DFT results

Compound  Case  Theory  Remark  Result
gas-phase dissociative ionization e⁻ + Rh(dmae) → Rh⁺ + dmae + 2 e⁻  dmae: 2-dimethylaminoethoxo  r2SCAN-D4//ωB97X-D3(BJ)  not checked against measurements; a ground state's spin is unsure; an atom's spin-orbit lowering may be too small  thermochemical threshold energy at 0 K 10.77 eV
P21/c HfO2 with 3.12% of the cations replaced by La and 3.12% by Nb  0 GPa, Hf30LaNbO64 quasirandom supercell, single configuration  r2SCAN+rVV10  -  mean Born effective charge of La 4.30 e; mean Born effective charge of Hf 5.16 e; mean Born effective charge of Nb 6.15 e; mean Born effective charge of O -2.58 e
a-GaZnO (Ga:Zn = 5:1)  O atom (neighbours Ga at 1.87 Å (which has 3 O), Ga at 1.89 Å (5 O), Ga at 1.89 Å (5 O); 2.86 Å from the defect) at an O vacancy holding one H (charge 0; as H on metal; the missing O was bonded to 2 Ga and 1 Zn; nearest metals Ga at 1.6 Å, Ga at 1.8 Å, Zn at 2.2 Å, Ga at 2.9 Å and Ga at 3.1 Å)  r2SCAN meta-GGA  not checked against measurements; a learned potential made the glass; it may ionize in a larger cell; this form is never the stable one in HSE06  isotropic ¹⁷O hyperfine coupling -61.2 MHz; principal ¹⁷O hyperfine value (smallest in size) -48.0 MHz; principal ¹⁷O hyperfine value (middle in size) -48.4 MHz; principal ¹⁷O hyperfine value (largest in size) -87.2 MHz
gas-phase reaction [ZnHI]2 → 2 ZnHI  -  ωB97M-V//PBE0-D3(BJ)  not checked against measurements  dissociation enthalpy at 298 K 60.6 kJ/mol; Gibbs energy of reaction at 298 K and 1 bar 21 kJ/mol; Gibbs energy of reaction at 500 K and 1 bar -8 kJ/mol; Gibbs energy of reaction at 700 K and 1 bar -37 kJ/mol